Relaxed structures from a DFT study of these cases:
- a Si vacancy with added 2 H near the interface of pseudomorphic Si0.5Ge0.5 on Si(001)
- a Si vacancy near the interface of pseudomorphic Si0.5Ge0.5 on Si(001)

They can include metastable forms and reference structures, such as a clean host or a free molecule. Learned potentials proposed many of the starting structures, and made any amorphous part.

A periodic cell (Ge60H2Si179, charge +2), relaxed in r2SCAN:
241
Lattice="12.174 0 0 0 12.174 0 0 0 33.1968" pbc="T T T"
Ge 7.916 0.616 0.693
Si 11.596 1.841 0.676
Si 3.049 3.045 0.736
Si 6.677 4.286 0.678
Ge 10.351 5.492 0.67
Ge 1.839 6.694 0.72
Si 5.468 7.986 0.695
Ge 9.123 9.183 0.705
Ge 0.636 10.336 0.7
Si 4.272 11.594 0.73
Ge 0.022 0.044 2.116
Si 3.648 1.227 2.119
Ge 7.246 2.471 2.116
Ge 10.995 3.651 2.107
Si 2.411 4.839 2.118
Ge 6.069 6.128 2.063
Ge 9.781 7.337 2.137
Si 1.224 8.52 2.129
Si 4.888 9.781 2.104
Si 8.476 10.981 2.134
Si 1.862 0.621 3.519
Si 5.444 1.8 3.522
Ge 9.129 3.049 3.521
Si 0.629 4.268 3.527
Ge 4.23 5.484 3.506
Ge 7.9 6.734 3.53
Si 11.635 7.889 3.52
Ge 3.055 9.156 3.514
Si 6.681 10.37 3.515
Ge 10.319 11.566 3.506
Si 6.071 0.005 4.91
Si 0.017 6.075 4.899
Si 3.637 7.313 4.913
Si 7.275 8.569 4.908
Ge 10.98 9.71 4.913
Si 2.455 11.009 4.915
Ge 9.718 1.221 4.999
Ge 1.217 2.435 4.951
Ge 4.854 3.627 4.952
Ge 8.489 4.879 4.975
Si 7.847 0.612 6.329
Ge 1.842 6.653 6.323
Ge 5.468 7.897 6.297
Ge 9.117 9.081 6.325
Ge 0.637 10.405 6.339
Si 4.259 11.591 6.282
Si 11.574 1.808 6.377
Si 3.034 3.048 6.37
Si 6.682 4.215 6.357
Ge 10.393 5.468 6.353
Si 7.256 2.411 7.728
Si 10.985 3.618 7.74
Ge 4.834 9.773 7.714
Ge 8.534 10.982 7.732
Si 12.169 0.027 7.792
Ge 3.647 1.209 7.757
Si 2.454 4.842 7.763
Ge 6.07 6.047 7.766
Si 9.706 7.271 7.769
Ge 1.187 8.512 7.755
Si 5.482 1.842 9.15
Ge 9.125 2.997 9.085
Si 7.916 6.669 9.134
Si 10.371 11.528 9.142
Si 1.811 0.595 9.164
Ge 0.628 4.214 9.171
Si 4.243 5.421 9.163
Ge 11.516 7.874 9.197
Ge 3.025 9.131 9.19
Ge 6.691 10.344 9.153
Ge 8.507 4.848 10.539
Ge 6.093 0.04 10.587
Ge 9.72 1.163 10.561
Si 1.255 2.387 10.588
Si 4.832 3.617 10.552
Si 0.015 6.044 10.589
Ge 3.646 7.244 10.597
Ge 7.298 8.477 10.577
Si 10.896 9.734 10.565
Si 2.385 10.98 10.555
Ge 0.566 10.338 11.947
Si 7.924 0.581 12.015
Ge 11.588 1.771 11.975
Si 3.055 3 11.963
Ge 6.668 4.183 11.972
Ge 10.361 5.434 11.98
Si 1.812 6.605 11.977
Si 5.484 7.851 11.979
Si 9.114 9.148 11.968
Ge 4.209 11.568 11.961
Si 3.649 1.22 13.38
Si 7.322 2.379 13.4
Si 2.422 4.799 13.357
Ge 6.051 6.045 13.422
Ge 9.679 7.304 13.376
Ge 1.195 8.459 13.351
Ge 4.875 9.697 13.356
Si 8.539 10.945 13.374
Si 12.124 12.128 13.406
Ge 10.928 3.585 13.458
Ge 1.805 0.588 14.735
Ge 5.491 1.777 14.811
Si 9.072 2.961 14.845
Si 0.634 4.222 14.758
Si 4.202 5.393 14.777
Si 7.905 6.619 14.801
Ge 11.526 7.91 14.817
Ge 3.046 9.046 14.792
Ge 6.725 10.335 14.79
Si 10.326 11.518 14.787
Ge 1.2 2.426 16.207
Si 4.859 3.631 16.187
Si 8.509 4.812 16.175
Ge 0.012 6.024 16.181
Si 3.628 7.19 16.161
Ge 7.31 8.451 16.206
Si 10.909 9.749 16.21
Ge 2.395 10.927 16.188
Si 6.083 12.119 16.248
Ge 9.65 1.096 16.285
Si 6.696 4.21 17.548
Si 10.344 5.385 17.539
Si 5.425 7.815 17.515
Si 11.537 1.779 17.595
Si 3.068 3.027 17.578
Si 1.839 6.666 17.575
Si 9.144 9.074 17.616
Si 0.553 10.324 17.573
Si 4.233 11.553 17.551
Si 7.827 0.379 17.78
Si 4.728 9.645 18.801
Si 3.651 1.202 18.941
Si 7.296 2.38 18.938
Si 10.953 3.612 18.94
Si 2.449 4.855 18.937
Si 6.102 6.051 18.916
Si 9.787 7.218 18.885
Si 1.184 8.498 18.91
Si 12.152 12.145 18.947
Si 8.457 10.642 19.232
H 5.915 9.97 19.623
Si 7.948 6.714 20.239
Si 1.814 0.616 20.291
Si 5.452 1.894 20.306
Si 9.121 3.038 20.291
Si 0.615 4.258 20.283
Si 4.27 5.508 20.285
Si 11.564 7.893 20.285
Si 2.988 9.139 20.268
Si 10.341 11.53 20.333
H 6.453 11.2 20.905
Si 7.518 8.745 21.353
Si 8.542 4.896 21.633
Si 0.04 6.096 21.645
Si 3.696 7.361 21.618
Si 2.463 10.985 21.641
Si 9.745 1.224 21.657
Si 1.226 2.449 21.651
Si 4.867 3.712 21.662
Si 11.039 9.742 21.672
Si 6.061 0.17 21.756
Si 5.612 8.104 22.801
Si 11.575 1.85 23.007
Si 3.047 3.085 23.011
Si 6.717 4.324 22.997
Si 10.374 5.507 22.994
Si 1.875 6.735 22.996
Si 9.177 9.176 22.969
Si 0.668 10.376 23.023
Si 4.248 11.632 23.037
Si 7.938 0.684 23.053
Si 6.138 6.231 24.253
Si 9.759 7.342 24.342
Si 4.914 9.784 24.317
Si 0.017 0.029 24.367
Si 3.643 1.276 24.386
Si 7.326 2.513 24.389
Si 10.975 3.686 24.363
Si 2.456 4.917 24.362
Si 1.256 8.547 24.368
Si 8.542 10.99 24.353
Si 1.83 0.658 25.738
Si 5.494 1.879 25.722
Si 9.157 3.099 25.74
Si 0.627 4.309 25.721
Si 4.315 5.568 25.658
Si 7.932 6.75 25.697
Si 11.586 7.956 25.711
Si 3.094 9.163 25.699
Si 6.718 10.39 25.71
Si 10.362 11.6 25.722
Si 4.897 3.729 27.047
Si 6.101 0.042 27.07
Si 9.753 1.256 27.083
Si 1.226 2.487 27.087
Si 8.533 4.926 27.079
Si 0.009 6.132 27.08
Si 3.676 7.344 27.067
Si 7.319 8.564 27.072
Si 10.971 9.776 27.081
Si 2.462 10.991 27.061
Si 7.924 0.646 28.438
Si 11.58 1.868 28.445
Si 3.071 3.107 28.419
Si 6.712 4.302 28.437
Si 10.36 5.525 28.443
Si 1.846 6.739 28.43
Si 5.497 7.946 28.432
Si 9.142 9.169 28.44
Si 0.636 10.386 28.426
Si 4.279 11.605 28.431
Si 0.026 0.038 29.793
Si 3.665 1.267 29.78
Si 7.306 2.468 29.8
Si 10.962 3.692 29.802
Si 2.449 4.915 29.795
Si 6.09 6.12 29.799
Si 9.739 7.343 29.805
Si 1.232 8.566 29.793
Si 4.879 9.772 29.785
Si 8.528 10.996 29.801
Si 11.575 7.952 31.146
Si 10.37 11.603 31.145
Si 1.854 0.644 31.16
Si 5.477 1.861 31.163
Si 9.138 3.07 31.157
Si 0.63 4.287 31.153
Si 4.27 5.512 31.17
Si 7.91 6.727 31.163
Si 3.062 9.165 31.155
Si 6.696 10.38 31.153
Si 6.058 0.021 32.515
Si 9.77 1.251 32.518
Si 1.241 2.466 32.53
Si 4.848 3.677 32.539
Si 8.486 4.884 32.51
Si 0.01 6.121 32.488
Si 3.671 7.348 32.524
Si 7.28 8.552 32.517
Si 10.961 9.777 32.5
Si 2.479 10.992 32.524

A periodic cell (Ge60H2Si179, charge -3, net moment 1 μB), relaxed in r2SCAN:
241
Lattice="12.174 0 0 0 12.174 0 0 0 33.1968" pbc="T T T"
Ge 7.906 0.594 0.697
Si 11.586 1.817 0.681
Si 3.041 3.022 0.736
Si 6.671 4.264 0.679
Ge 10.34 5.471 0.674
Ge 1.828 6.671 0.723
Si 5.462 7.966 0.695
Ge 9.113 9.163 0.708
Ge 0.624 10.31 0.708
Si 4.264 11.573 0.732
Ge 0.022 0.021 2.119
Si 3.649 1.208 2.118
Ge 7.247 2.451 2.115
Ge 10.993 3.627 2.106
Si 2.409 4.816 2.118
Ge 6.071 6.109 2.059
Ge 9.781 7.317 2.137
Si 1.224 8.496 2.134
Si 4.89 9.764 2.103
Si 8.477 10.961 2.133
Si 1.861 0.615 3.521
Si 5.441 1.79 3.522
Ge 9.124 3.041 3.528
Si 0.622 4.258 3.526
Ge 4.225 5.476 3.505
Ge 7.895 6.729 3.533
Si 11.632 7.878 3.525
Ge 3.054 9.15 3.517
Si 6.68 10.363 3.516
Ge 10.315 11.556 3.514
Ge 1.219 2.427 4.948
Ge 4.858 3.618 4.946
Si 0.019 6.063 4.893
Si 3.644 7.305 4.906
Si 7.283 8.564 4.901
Ge 10.989 9.699 4.912
Si 2.464 11.004 4.91
Si 6.078 12.172 4.905
Ge 9.722 1.21 4.997
Ge 8.493 4.872 4.97
Si 7.847 0.614 6.333
Ge 1.841 6.66 6.316
Ge 5.472 7.904 6.295
Ge 9.118 9.09 6.329
Ge 0.643 10.418 6.337
Si 4.266 11.597 6.282
Si 11.573 1.816 6.381
Si 3.033 3.055 6.368
Si 6.682 4.218 6.357
Ge 10.39 5.478 6.354
Ge 3.656 1.215 7.747
Si 7.259 2.413 7.719
Si 10.987 3.626 7.731
Ge 1.202 8.523 7.741
Ge 4.852 9.778 7.706
Ge 8.549 10.987 7.73
Si 0.005 0.036 7.788
Si 2.461 4.849 7.751
Ge 6.082 6.051 7.756
Si 9.716 7.279 7.764
Si 5.483 1.862 9.149
Ge 9.123 3.017 9.079
Si 7.92 6.691 9.131
Si 10.381 11.548 9.146
Si 1.819 0.618 9.162
Ge 0.626 4.239 9.162
Si 4.246 5.441 9.152
Ge 11.526 7.905 9.183
Ge 3.035 9.151 9.183
Ge 6.699 10.367 9.157
Si 4.834 3.637 10.538
Ge 8.512 4.867 10.525
Si 2.406 10.999 10.54
Ge 6.107 0.061 10.582
Ge 9.734 1.185 10.552
Si 1.263 2.412 10.571
Si 0.036 6.08 10.564
Ge 3.666 7.261 10.582
Ge 7.313 8.496 10.572
Si 10.919 9.753 10.558
Ge 10.372 5.497 11.946
Ge 0.591 10.363 11.94
Si 7.936 0.618 12.013
Ge 11.601 1.807 11.969
Si 3.05 3.041 11.957
Ge 6.664 4.216 11.963
Si 1.828 6.635 11.965
Si 5.491 7.884 11.977
Si 9.128 9.183 11.963
Ge 4.217 11.598 11.961
Ge 1.241 8.483 13.34
Si 3.647 1.257 13.357
Si 7.328 2.415 13.387
Ge 10.963 3.66 13.406
Si 2.435 4.84 13.358
Ge 6.056 6.074 13.417
Ge 9.69 7.341 13.371
Ge 4.89 9.724 13.354
Si 8.56 10.978 13.361
Si 12.162 12.157 13.384
Ge 1.832 0.605 14.745
Ge 5.479 1.812 14.791
Si 9.104 3.072 14.77
Si 0.64 4.274 14.763
Si 4.207 5.444 14.793
Si 7.901 6.672 14.8
Ge 11.561 7.94 14.788
Ge 3.07 9.079 14.815
Ge 6.741 10.375 14.782
Si 10.364 11.557 14.754
Ge 9.735 1.232 16.146
Ge 1.229 2.463 16.186
Si 4.868 3.665 16.177
Si 8.513 4.866 16.168
Ge 0.013 6.069 16.199
Si 3.675 7.24 16.202
Ge 7.296 8.49 16.215
Si 10.973 9.777 16.169
Ge 2.486 10.966 16.229
Si 6.069 12.157 16.221
Si 7.9 0.617 17.543
Si 6.688 4.277 17.544
Si 9.188 9.125 17.535
Si 11.564 1.831 17.572
Si 3.086 3.039 17.575
Si 10.316 5.465 17.565
Si 1.854 6.7 17.583
Si 5.424 7.937 17.61
Si 0.604 10.347 17.567
Si 4.336 11.468 17.658
Si 8.635 10.985 18.839
Si 0.028 0.01 18.927
Si 3.69 1.194 18.914
Si 7.303 2.445 18.908
Si 10.944 3.649 18.927
Si 2.451 4.864 18.933
Si 6.093 6.098 18.919
Si 9.717 7.297 18.929
Si 1.223 8.526 18.94
Si 5.064 9.725 19.087
H 7.51 10.505 19.674
Si 3.091 9.152 20.233
Si 1.856 0.617 20.278
Si 5.471 1.884 20.286
Si 9.122 3.044 20.286
Si 0.607 4.264 20.276
Si 4.263 5.514 20.29
Si 7.878 6.751 20.317
Si 11.556 7.904 20.27
Si 10.385 11.569 20.28
H 6.32 11.123 20.846
Si 7.199 8.674 21.485
Si 9.731 1.211 21.634
Si 1.215 2.436 21.635
Si 4.861 3.695 21.646
Si 8.511 4.891 21.616
Si 12.169 6.088 21.64
Si 3.651 7.343 21.64
Si 10.922 9.718 21.643
Si 2.435 10.944 21.624
Si 6.036 0.117 21.712
Si 5.528 7.922 22.949
Si 9.035 9.091 22.925
Si 7.914 0.62 23.017
Si 11.558 1.828 22.994
Si 3.037 3.054 22.999
Si 6.698 4.283 23.001
Si 10.333 5.487 22.993
Si 1.829 6.704 22.988
Si 0.594 10.34 22.978
Si 4.227 11.582 23.022
Si 9.732 7.332 24.338
Si 4.873 9.725 24.331
Si 8.515 10.926 24.327
Si 12.164 12.167 24.348
Si 3.627 1.229 24.373
Si 7.308 2.453 24.362
Si 10.948 3.661 24.352
Si 2.429 4.88 24.358
Si 6.069 6.111 24.351
Si 1.209 8.524 24.353
Si 1.805 0.616 25.724
Si 5.473 1.831 25.714
Si 9.13 3.053 25.725
Si 0.601 4.269 25.715
Si 4.26 5.474 25.719
Si 7.912 6.7 25.701
Si 11.557 7.909 25.713
Si 3.046 9.131 25.7
Si 6.688 10.347 25.7
Si 10.33 11.555 25.7
Si 9.734 1.21 27.07
Si 1.204 2.444 27.081
Si 4.862 3.649 27.082
Si 8.518 4.881 27.077
Si -0.001 6.094 27.082
Si 3.644 7.304 27.069
Si 7.299 8.522 27.067
Si 10.951 9.738 27.072
Si 2.432 10.955 27.065
Si 6.082 12.171 27.066
Si 7.904 0.608 28.431
Si 11.557 1.826 28.438
Si 3.038 3.041 28.44
Si 6.693 4.259 28.438
Si 10.344 5.482 28.439
Si 1.827 6.697 28.441
Si 5.472 7.908 28.426
Si 9.121 9.133 28.433
Si 0.607 10.351 28.428
Si 4.255 11.566 28.428
Si 0.008 0.002 29.797
Si 3.644 1.213 29.798
Si 7.295 2.428 29.801
Si 10.952 3.652 29.8
Si 2.439 4.872 29.803
Si 6.076 6.084 29.795
Si 9.727 7.306 29.797
Si 1.215 8.53 29.795
Si 4.864 9.734 29.783
Si 8.515 10.96 29.797
Si 11.558 7.919 31.147
Si 6.681 10.349 31.15
Si 10.352 11.572 31.148
Si 1.832 0.603 31.173
Si 5.463 1.826 31.164
Si 9.126 3.037 31.158
Si 0.615 4.253 31.157
Si 4.26 5.477 31.174
Si 7.896 6.697 31.159
Si 3.046 9.133 31.157
Si 9.764 1.22 32.519
Si 1.232 2.434 32.533
Si 4.846 3.644 32.541
Si 8.481 4.854 32.506
Si 0.002 6.09 32.488
Si 3.666 7.317 32.524
Si 7.274 8.523 32.514
Si 10.953 9.746 32.498
Si 2.469 10.956 32.531
Si 6.053 12.163 32.514

A periodic cell (Ge60H2Si179), relaxed in r2SCAN:
241
Lattice="12.174 0 0 0 12.174 0 0 0 33.1968" pbc="T T T"
Ge 7.922 0.593 0.697
Si 11.602 1.817 0.681
Si 3.057 3.021 0.738
Si 6.69 4.261 0.676
Ge 10.358 5.469 0.671
Ge 1.845 6.669 0.722
Si 5.477 7.96 0.695
Ge 9.128 9.159 0.706
Ge 0.638 10.308 0.708
Si 4.279 11.57 0.735
Ge 0.03 0.019 2.117
Si 3.658 1.206 2.12
Ge 7.256 2.449 2.115
Ge 11 3.627 2.106
Si 2.419 4.815 2.118
Ge 6.081 6.104 2.058
Ge 9.79 7.313 2.134
Si 1.233 8.494 2.131
Si 4.898 9.759 2.103
Si 8.486 10.958 2.131
Si 1.863 0.617 3.521
Si 5.446 1.796 3.524
Ge 9.127 3.046 3.528
Si 0.627 4.261 3.526
Ge 4.231 5.479 3.505
Ge 7.9 6.732 3.531
Si 11.636 7.881 3.523
Ge 3.058 9.151 3.515
Si 6.683 10.366 3.516
Ge 10.319 11.56 3.513
Si 6.075 0.001 4.906
Ge 1.218 2.431 4.948
Ge 4.855 3.623 4.949
Si 0.017 6.068 4.894
Si 3.642 7.307 4.907
Si 7.279 8.565 4.901
Ge 10.987 9.703 4.909
Si 2.461 11.006 4.911
Ge 9.718 1.215 4.995
Ge 8.488 4.876 4.971
Si 7.84 0.627 6.332
Ge 1.834 6.667 6.318
Ge 5.464 7.912 6.296
Ge 9.112 9.098 6.324
Ge 0.635 10.424 6.336
Si 4.257 11.605 6.285
Si 11.566 1.824 6.378
Si 3.026 3.063 6.371
Si 6.672 4.231 6.361
Ge 10.383 5.486 6.351
Si 7.247 2.425 7.722
Si 10.975 3.634 7.73
Ge 1.187 8.53 7.741
Ge 4.835 9.785 7.706
Ge 8.533 10.996 7.724
Si 12.166 0.044 7.783
Ge 3.643 1.224 7.752
Si 2.446 4.857 7.755
Ge 6.061 6.063 7.763
Si 9.702 7.288 7.759
Ge 9.109 3.033 9.083
Si 7.902 6.708 9.128
Si 10.361 11.562 9.138
Si 1.799 0.627 9.162
Si 5.467 1.88 9.152
Ge 0.608 4.249 9.164
Si 4.219 5.461 9.164
Ge 11.505 7.915 9.182
Ge 3.014 9.165 9.184
Ge 6.681 10.382 9.152
Ge 9.709 1.194 10.547
Si 4.813 3.658 10.544
Ge 8.493 4.887 10.523
Si 2.377 11.008 10.543
Ge 6.085 0.075 10.578
Si 1.236 2.42 10.573
Si 0.006 6.089 10.566
Ge 3.623 7.281 10.598
Ge 7.288 8.512 10.567
Si 10.89 9.768 10.551
Ge 0.551 10.381 11.941
Si 7.91 0.636 12.01
Ge 11.567 1.817 11.97
Si 3.022 3.057 11.952
Ge 6.646 4.247 11.963
Ge 10.345 5.511 11.956
Si 1.771 6.664 11.986
Si 5.463 7.903 11.971
Si 9.098 9.206 11.957
Ge 4.19 11.619 11.953
Si 2.393 4.855 13.349
Ge 4.853 9.743 13.343
Si 3.619 1.273 13.354
Si 7.306 2.442 13.377
Ge 10.926 3.663 13.41
Ge 6.036 6.107 13.421
Ge 9.664 7.37 13.368
Ge 1.146 8.513 13.373
Si 8.525 10.997 13.363
Si 12.109 12.164 13.39
Ge 1.781 0.638 14.725
Ge 5.457 1.846 14.773
Si 9.068 3.083 14.785
Si 0.601 4.29 14.757
Si 4.176 5.45 14.765
Si 7.887 6.714 14.801
Ge 3.019 9.091 14.785
Ge 6.699 10.398 14.774
Si 10.309 11.571 14.782
Ge 11.456 8.001 14.868
Si 6.055 0.024 16.198
Ge 9.692 1.238 16.175
Ge 1.194 2.482 16.187
Si 4.841 3.689 16.165
Si 8.497 4.904 16.153
Ge 12.142 6.087 16.187
Si 3.597 7.234 16.157
Ge 7.281 8.537 16.226
Ge 2.37 10.969 16.173
Si 10.803 9.837 16.299
Si 6.67 4.328 17.508
Si 5.391 7.865 17.509
Si 4.221 11.592 17.528
Si 7.845 0.646 17.595
Si 11.53 1.855 17.578
Si 3.061 3.064 17.562
Si 10.287 5.501 17.562
Si 1.809 6.697 17.569
Si 0.526 10.369 17.579
Si 8.964 9.275 17.771
Si 4.705 9.688 18.791
Si 12.144 0.027 18.935
Si 3.661 1.231 18.915
Si 7.291 2.525 18.873
Si 10.932 3.685 18.928
Si 2.433 4.876 18.924
Si 6.064 6.107 18.917
Si 9.696 7.344 18.934
Si 1.159 8.518 18.909
Si 8.289 11.171 19.212
H 5.88 10.024 19.621
Si 5.521 1.835 20.244
Si 1.833 0.611 20.272
Si 9.13 3.033 20.281
Si 0.61 4.262 20.277
Si 4.266 5.461 20.28
Si 7.913 6.646 20.286
Si 11.539 7.902 20.286
Si 2.986 9.103 20.259
Si 10.324 11.598 20.32
H 7.02 9.548 20.934
Si 6.391 12.122 21.348
Si 1.254 2.441 21.633
Si 4.904 3.64 21.636
Si 8.544 4.843 21.648
Si 0.015 6.084 21.643
Si 3.669 7.295 21.628
Si 10.979 9.746 21.64
Si 2.491 10.955 21.611
Si 9.81 1.255 21.676
Si 7.382 8.378 21.759
Si 4.471 11.504 22.793
Si 7.973 0.595 22.965
Si 11.631 1.844 23.019
Si 3.091 3.023 22.986
Si 6.724 4.235 23.004
Si 10.374 5.465 23.006
Si 1.853 6.681 22.995
Si 5.49 7.855 23.027
Si 9.201 9.098 23.047
Si 0.659 10.348 22.984
Si 3.768 1.146 24.245
Si 7.34 2.405 24.346
Si 1.251 8.515 24.35
Si 4.925 9.738 24.309
Si 10.997 3.652 24.375
Si 2.47 4.848 24.353
Si 6.109 6.043 24.382
Si 9.794 7.277 24.393
Si 8.561 10.948 24.351
Si 0.046 12.164 24.351
Si 1.918 0.578 25.653
Si 5.513 1.795 25.692
Si 9.165 3.021 25.713
Si 0.651 4.255 25.725
Si 4.284 5.448 25.73
Si 7.944 6.674 25.725
Si 11.618 7.898 25.736
Si 3.091 9.135 25.684
Si 6.732 10.332 25.703
Si 10.388 11.556 25.712
Si 1.282 2.406 27.04
Si 9.776 1.202 27.079
Si 4.898 3.615 27.071
Si 8.551 4.844 27.08
Si 0.046 6.075 27.095
Si 3.685 7.302 27.057
Si 7.333 8.508 27.073
Si 10.988 9.73 27.08
Si 2.476 10.947 27.057
Si 6.118 12.154 27.067
Si 7.939 0.594 28.432
Si 11.621 1.809 28.415
Si 3.076 3.025 28.436
Si 6.722 4.234 28.436
Si 10.38 5.462 28.438
Si 1.869 6.698 28.442
Si 5.504 7.897 28.428
Si 9.155 9.121 28.437
Si 0.647 10.347 28.425
Si 4.291 11.553 28.43
Si 3.676 1.201 29.798
Si 7.325 2.411 29.804
Si 10.999 3.632 29.788
Si 2.472 4.862 29.793
Si 6.103 6.066 29.789
Si 9.755 7.289 29.795
Si 1.246 8.527 29.795
Si 4.892 9.722 29.786
Si 8.543 10.948 29.8
Si 0.041 12.167 29.794
Si 9.161 3.025 31.148
Si 11.583 7.913 31.143
Si 10.379 11.566 31.145
Si 1.859 0.597 31.173
Si 5.489 1.817 31.168
Si 0.647 4.249 31.152
Si 4.285 5.469 31.171
Si 7.92 6.685 31.154
Si 3.072 9.128 31.16
Si 6.705 10.339 31.152
Si 9.784 1.212 32.519
Si 1.254 2.429 32.533
Si 4.865 3.638 32.54
Si 8.507 4.843 32.5
Si 0.024 6.085 32.486
Si 3.685 7.309 32.523
Si 7.294 8.512 32.513
Si 10.972 9.739 32.498
Si 2.488 10.95 32.534
Si 6.073 12.154 32.519
